- orthorhombic YbB₂Se₄ (space group #66), temperature: 300, grain: 50: Boltzmann equation in PET-OMat, on a structure that the potential relaxed and DFT didn't relative coherence contribution to the lattice thermal conductivity at 300 K (BTE, machine-learned potential) 4 %, relative contribution of four-phonon processes to the scattering of heat-carrying modes at 300 K, from the Boltzmann transport equation with a machine-learned potential 4 %, thermal-conductivity-weighted median phonon mean free path at 300 K from the BTE with a machine-learning interatomic potential 22.3 nm, direction-averaged κL for 50 nm grains at 300 K from the phonon BTE with an MLIP 1.88 W/m·K
- rhombohedral NaLi₃F₄ (space group #166): r²SCAN ρ_calc 2.78 g cm⁻³, energy relative to the most stable decomposition products 32 meV atom⁻¹, E_coh 4.25 eV per atom
- monoclinic Bi₂Be₂O₅ (space group #15): r²SCAN electronic part of the relative permittivity (εel) 5.47, frequency of the lowest-lying optic mode at the zone centre -39 cm-1, highest zone-centre vibrational frequency including the LO shift 898 cm-1
- monoclinic PdPS (space group #14): r²SCAN static dielectric constant κ 16.4